First-principles data

1. oxidative addition reaction Ir(Me-amd)(CO)<sub>2</sub>(g) + SiH<sub>2</sub>Cl<sub>2</sub>(g) → IrH(Me-amd)(SiHCl<sub>2</sub>)(CO)<sub>2</sub>(g), Me-amd: N,N'-dimethylacetamidinate: ωB97X-D3(BJ) Hirshfeld charge of the iridium atom in the product 0.10 e